Calculations on HfGe2Si in No. 122 with DFT-HSE06 yield an E_form of 0.12 eV per atom.